At the rev-vdW-DF2 level, solid Mn2(C8H6)(CO)6 (C8H6 has SMILES C1=CC2=CC=CC2=C1) (crystalline molecular solid, P-1 symmetry, primitive-cell Z = 1) shows a volumetric mass density of 1.901 g/cc and a lowest zone-centre optical phonon wavenumber of 57 1/cm.